Mo(110)-(2×1)-O (θ = 1/2, 3-fold hollow sites), surface Mo atom (bonded to O and 10 Mo, and to O of the adsorbate; 1.1 Å below the adsorbate-free surface's top heavy atom; one of 2 alike) beside intact adsorbed Hf(OMe)4, θ = 0.89 nm⁻²
functional: r2SCAN ΔSCF on r2SCAN+rVV10 geometries
remark: its lab check passed, but had no case like this
E$_{B}$(Mo 3d5/2) (E$_{F}$ = 0, calibrated to one experimental line): 228.17 eV
E$_{B}$(Mo 3d5/2) − E$_{B}$(substrate Mo 3d5/2): 0.27 eV
initial-state component of the Mo 3d5/2 binding energy shift with respect to the substrate line: 0.41 eV
final-state contribution to the Mo 3d5/2 core-level shift relative to the substrate peak: -0.14 eV

Cu(S) Σ11 (332)/[1-10] symmetric tilt grain boundary, fcc Cu host with S at the boundary, solute coverage of one atom per 1.20 nm²
functional: r²SCAN
remark: not checked against measurements
solute segregation energy at the fracture surface, lowest-energy site of both surfaces, relative to a substitutional site in bulk Cu (negative means attraction to the surface): -2.53 eV

Ru(C2H4)Cp(CO)2 adsorbed on Ru(10-15)
functional: rev-vdW-DF2
remark: some starts fell apart, so it may be short-lived
shortest bond between an Ru atom of the adsorbate and an Ru atom of the surface: 2.67 Å
shortest C–Ru bond length between adsorbate and surface: 2.06 Å
shortest O–Ru bond length between adsorbate and surface: 2.23 Å
longest ruthenium-carbon bond length in the adsorbate: 2.52 Å
longest C–C bond in the adsorbed species: 1.48 Å
longest carbon-oxygen bond length in the adsorbate: 1.25 Å

amorphous phase of In-Ga-Zn-O with 2:1:1 cation stoichiometry, In atom (neighbours O at 2.12, 2.12, 2.17 and 2.20 Å; nearest metal Zn at 3.08 Å; 1.89 Å from the defect) with the most spin in its sphere at an O vacancy (charge +1; the missing O was bonded to 1 In, 1 Ga and 1 Zn; nearest metals Ga at 1.7 Å, In at 1.9 Å, Zn at 2.0 Å, Ga at 3.2 Å and Zn at 3.5 Å)
functional: r²SCAN
remark: a learned potential made the glass; this form is never the stable one in HSE06
local s spin magnetization inside the PAW sphere: 0.068 electrons
p-projected spin density integrated over the atomic PAW sphere: 0.060 electrons
l = 2 spin population in the atom's PAW augmentation sphere: 0.012 electrons

SiCl$_{3}$CH$_{3}$* → SiCl$_{2}$CH$_{3}$* + Cl* on Co/Si-terminated CoSi(100)
functional: RPBE//rev-vdW-DF2
remark: DFT didn't follow the whole path
transition-state energy relative to the gas-phase reactant: 0.78 eV

monoclinic indium gallium zinc oxide (space group P2/m), oxygen–gallium divacancy (VO–VGa), ordered cation sublattice, most stable configuration taken separately for each charge state
functional: DD-r2SCAN
remark: the supercell may bias an open shell's anisotropy; not checked against measurements
P$_{min}$ (q = 0), lowest principal value of the elastic dipole tensor P$_{ij}$ (P > 0 for expansion): 1.9 eV
P$_{2}$ (q = 0), elastic dipole tensor eigenvalue with P$_{1}$ ≤ P$_{2}$ ≤ P$_{3}$ (positive for expansion): 6.4 eV
highest principal component of the elastic dipole tensor, P$_{max}$ (charge state 0, positive for expansion of the host): 7.6 eV

Pca2₁ ZrO$_{2}$ with 6.25% Be on cation sites, compensated by vacancies on 3.12% of O sites, relaxed lattice parameters and positions (zero stress), one Zr$_{30}$Be$_{2}$O$_{62}$ SQS, no configurational averaging
functional: LDA
remark: not checked against measurements
cell length a: 5.207 Å
lattice parameter b: 5.012 Å
c-axis lattice constant: 5.045 Å

gaseous AuCl(PMe3)
functional: PBE0-D3(BJ)
Au-L bond length (L bound through Cl): 2.263 Å
Au-L bond length (L bound through P): 2.222 Å
IAO charge on the central Au: 0.29 e
q(Au) of the central atom from Bader analysis: 0.06 e

dried amorphous SiO2, with strained, exposed Si and 1.4 free OH per nm², Cl atom (bonded to Zr; one of 4 alike) of intact adsorbed ZrCl4, coverage 0.69 per nm²
functional: PBEsol ΔSCF on r2SCAN+rVV10 geometries
remark: not checked against measurements; one small patch, and a learned potential made the glass; the surface is metastable, as it has a lower form; at best metastable, as a reacted form is lower
Cl 2p3/2 core-level shift (CLS) from the line of Cl bound to Zr in gas-phase ZrCl$_{4}$: -1.33 eV

normal O site near the interface of an amorphous SiO$_{2}$ film on amorphous InGaZnO$_{4}$ (model 2), 2.1 Å into the amorphous InGaZnO4 from interface 2, total charge +1, reaction: O-H → H on another O, sought towards the channel's middle
functional: r²SCAN
remark: one path at one site in one model; an end point may not be fully relaxed; the reactants have a lower arrangement; only H's modes are counted; not checked against measurements
ΔZPE of the forward barrier for H: -0.141 eV
zero-point energy of the transition state minus that of the reactant state, with deuterium: -0.100 eV
ZPE correction to the reverse activation energy (H): -0.107 eV
zero-point contribution to the barrier of the back reaction with deuterium: -0.075 eV
reaction ZPE change, products minus reactants, with ¹H: -0.035 eV
change in reaction energy due to zero-point energy, deuterated: -0.024 eV

AlI adsorbed on Al/Sc-terminated Al3Sc(111)
functional: r2SCAN+rVV10//rev-vdW-DF2
remark: the same calculation in rev-vdW-DF2 missed its lab check on binding energies
G$_{ads}$ (harmonic), 10 Pa, 200 °C: -1.40 eV
G$_{ads}$ (harmonic), 10 Pa, 300 °C: -1.15 eV
G$_{ads}$ (harmonic), 10 Pa, 400 °C: -0.91 eV

amorphous phase of In-Ga-Zn-O with 5:1:6 cation stoichiometry, Zn atom (bonded to 4 O at 1.95 to 2.05 Å), quenched sample no. 1, free of defects
functional: LAK on r2SCAN geometries
remark: such values missed their lab check; a learned potential made the glass
nuclear quadrupole coupling constant C_Q of ⁶⁷Zn: 21.6 MHz

the gas-phase dissociative electron attachment e⁻ + SbCl2(OMe) → SbCl(OMe) + Cl⁻
functional: PBE0-D3(BJ)//ωB97X-D3(BJ)
remark: not checked against measurements
reaction threshold energy from thermochemistry at 0 K: 0.03 eV

gas-phase protolysis Ir(EtCp)(chd) + N2H4 → Ir(NH2NH)(chd) + EtCpH, EtCpH: 1-ethylcyclopentadiene, chd: 1,3-cyclohexadiene
functional: transition-state theory with Eckart tunneling on PBE0-D3(BJ)//ωB97X-D3(BJ)
remark: the same calculation in ωB97M-V missed its lab check on rates
log10 of the high-pressure-limit rate constant (cm³ molecule⁻¹ s⁻¹) at 100 °C: -33.9
log10 of the high-pressure-limit rate constant (cm³ molecule⁻¹ s⁻¹) at 200 °C: -29.8
log10 of the high-pressure-limit rate constant (cm³ molecule⁻¹ s⁻¹) at 300 °C: -27.1
log10 of the high-pressure-limit rate constant (cm³ molecule⁻¹ s⁻¹) at 400 °C: -25.1

quartz-type germanium(IV) oxide, B in an interstitial position (B$_\text{i}$)
functional: r²SCAN
d$_{min}$(B–O), q = +3: 1.34 Å
d$_{min}$(B–O), q = -1: 1.32 Å

reaction Rh(CH2CHCH2)* → Rh* + CH2CHCH2* on Si-terminated MnP-type RhSi(011) (axes b < a < c)
functional: harmonic transition-state theory on rev-vdW-DF2
remark: this method missed its lab check on barriers; no saddle was found on the path
200 °C forward rate constant, log10(k/s⁻¹): 1.8
300 °C forward rate constant, log10(k/s⁻¹): 3.8
400 °C forward rate constant, log10(k/s⁻¹): 5.1
log10 of the site-normalized backward rate constant in s⁻¹ at unit coverages, 300 °C: 10.7

*Al(CH$_{3}$)$_{2}$ + *TaI$_{5}$ → *Al(CH$_{3}$)$_{2}$I + *TaI$_{4}$ on Al-terminated Al$_{3}$Ta(110)
functional: harmonic transition-state theory on rev-vdW-DF2
remark: this method missed its lab check on barriers; further bonds break past the saddle
log10 of the site-normalized backward rate constant in s⁻¹ at unit coverages, 300 °C: -0.8

single Ir adatom on a pseudomorphic Cu bilayer on Ir(111)
functional: GGA-PBEsol
remark: not checked against measurements; the adatom is metastable, as it's lower once it enters or rearranges the surface; it's partly embedded in the top layer; the added element's arrangement is assumed
lowest hopping diffusion barrier: 0.503 eV
exchange-mechanism migration barrier of the adatom at the surface: 0.035 eV

the aqueous cleavage of the Si-O bond of Si(OH)2-O in the ring Si(OH)2O(SiH2O)3 (a cluster model of SiO2) by OH⁻, 3 further explicit waters, etchant at 1 mol/L, associative path
functional: ωB97M-V/SMD//B3LYP-D4
remark: this method missed its lab check
largest free energy barrier at 25 °C measured from the reactants or any preceding minimum: 65.3 kJ/mol
log10 of the reaction rate per bond in 1/s from the Eyring equation at 25 °C with 1 M etchant: 1.3
base-10 logarithm of the second-order rate constant per bond in L/(mol·s) from the Eyring equation at 25 °C and infinite dilution: 5.4

θ-Al2O3 (space group C2/m), vacancy of Al, charge -1, spin 1, on the Al site with 4 O at a mean 1.77 Å, about C2h symmetry, nucleus: Al with 4 O at 1.75 to 1.80 Å, 4.33 Å from the atom with the most spin, mean of 4 alike
functional: HSE06
²⁷Al C$_{Q}$: 5.60 MHz
η$_{Q}$: 0.70
Voronoi atomic spin population ρ: 0.000 electrons

two-atom system of uncharged Sc and Nb in free space, most stable electronic state found within the spin-unrestricted approach
functional: scalar-relativistic r2SCAN
N↑ − N↓ at 0.3 Å separation: 4
N↑ − N↓ at 0.35 Å separation: 4
N↑ − N↓ at 0.4 Å separation: 4
N↑ − N↓ at 0.45 Å separation: 2
N↑ − N↓ at 0.5 Å separation: 0.00
N↑ − N↓ at 0.6 Å separation: 0.00

wurtzite-structure ZnO with 8.33% cation-site occupancy by aluminum and 4.17% charge-compensating metal-site vacancies, zero stress, single Zn$_{42}$Al$_{4}$O$_{48}$ SQS, monodomain state
functional: HSE06
remark: the same calculation in r2SCAN+rVV10 missed its lab check
d$_{33}$: 10.5 pm/V
d$_{31}$: -4.9 pm/V
d$_{15}$: -9.7 pm/V
d33,f piezo coefficient of a clamped thin film (c-axis direction): 5.92 pm/V

SiBr$_{2}$I$_{2}$ adsorbed on Si-terminated t-MoSi$_{2}$(112)
functional: RPBE//rev-vdW-DF2
remark: the same calculation in rev-vdW-DF2 missed its lab check; an adsorbate has partly split
adsorption energy E$_{ads}$ (negative = bound): -0.59 eV
ΔE$_{f}$ [HBr(g)/SiH$_{4}$(g)/HI(g)/H$_{2}$(g) reference]: -3.06 eV

a 4-atom Ir cluster on bare MgO(100), lowest form found, unreacted with the surface
functional: HSE06+D3(BJ)//r2SCAN+rVV10
remark: the same calculation in r2SCAN+rVV10 missed its lab check
energy gain per atom on clustering of isolated adatoms (positive if clustering is favorable): 1.89 eV
E$_{b}$ = (E$_{slab}$ + n E$_{atom}$ − E$_{cluster}$/slab)/n: 3.95 eV
binding energy relative to separate adsorbed clusters of 2 and 2 atoms (positive if bound): 3.38 eV

cubic elemental tantalum (space group Im-3m), substitutional vanadium
functional: RPBE + defect scattering theory
remark: it's magnetic in only some functionals
residual resistivity per atomic percent in the dilute limit: 0.215 μΩ cm per at.%

beta-Si3N4 (space group P63/m), As on N's site, on the N site with 3 Si neighbours at a mean 1.74 Å, net spin 1 μB at charge +1 and 0 μB at charge 0, in a metastable form at charge +1
functional: r²SCAN
remark: one charge is never the lowest (negative U)
configuration-coordinate difference ΔQ between the q = +1 and q = 0 equilibrium geometries: 2.75 amu^½ Å
largest shift in atomic position between the relaxed +1 and 0 charge states: 0.41 Å

WO$_{2}$I(ads) → WOI(ads) + O(ads) on the W(110) surface
functional: r2SCAN+rVV10//rev-vdW-DF2
remark: the same calculation in rev-vdW-DF2 missed its lab check; the saddle has no imaginary mode on a rigid slab
activation energy from the adsorbed reactant: 0.35 eV

aqueous cleavage of the Si-N bond of Si(OH)3-N(SiH3)2 (a cluster model of silicon nitride) by HO2⁻ (keeping its O-O bond), 1 M etchant, 3 more waters treated explicitly, associative channel
functional: ωB97M-V/SMD//B3LYP-D4
remark: this method missed its lab check; the change with temperature is unreliable; ωB97M-V's Si-N barriers are far below those from measured etch rates
largest free energy barrier at 80 °C measured from the reactants or any preceding minimum: 69.6 kJ/mol
log10 of the reaction rate per bond in 1/s from the Eyring equation at 80 °C with 1 M etchant: 2.6

trigonal Pt$_{2}$Al$_{3}$ intermetallic (space group P-3m1), substitutional Pt on the Al sublattice paired with a single Al vacancy
functional: GGA-PBEsol
remark: the same calculation in r2SCAN missed its lab check on diffusion in compounds; its lowest form is 2 × Al vacancy plus Pt interstitial
effective E$_{f}$ of the defect in stoichiometric material at 300 °C: 4.15 eV

gas-phase reaction HfCpCl3 + SiH(OSiH3)3 → HfHCpCl2 + SiCl(OSiH3)3, second reactant: a molecular model of a hydride; surface modeled: silica
functional: r2SCAN-D4//ωB97X-D3(BJ)
remark: not checked against measurements
ΔH$_{rxn}$ at 298 K: 86.9 kJ/mol

gaseous InBr2, name: indium dibromide
functional: ωB97M-V without VV10//ωB97X-D3(BJ)
remark: not checked against measurements
isotropic static electronic polarizability: 13.2 Å^3

the bcc Mo(110) / about 10 Å of melt-quenched W2C / bcc Mo(110) junction, the lowest in energy of 3 small samples, listed from the bottom up, close-packed rows parallel
functional: r²SCAN
remark: this method missed its lab check; a learned potential made the glass; the film has reacted with the leads
lowest unrelaxed work of separation among the cuts: 5.83 J m-2
W$_{sep}$ (relaxed) at the weakest rigid cut: 4.77 J m-2
rigid W$_{sep}$ at the lower Mo/W$_{2}$C interface: 6.76 J m-2
rigid work of separation between the W$_{2}$C and the upper Mo: 6.66 J m-2